Compound; Symmetry; System; Method; Softest optical mode frequency at q = 0 (negative if unstable) [cm-1]
Mg2GaVP4; I-4; +2% biaxial strain in the (100) plane; DFT-PBEsol; 80.89